Calculated properties

Task: estimate the r2SCAN+rVV10 result for the reaction MoOCl4 → MoOCl2* + Cl* + Cl* (in which further bonds part too, opening one of the surface's Si-O bonds) on SiO2 (amorphous, dried, strained exposed Si, 1.4 free OH/nm²) (surface cell area 1.45 nm²) (remark: one patch of a glass that a learned potential made; the slab has a lower form).
Answer: Bader charge of the reacting Si atom at the transition state 3.28 e, Bader charge of the reacting O atom at the transition state -1.51 e, Bader charge of the reacting Mo atom at the transition state 2.47 e and Bader charge of the reacting Cl atom at the transition state -0.67 e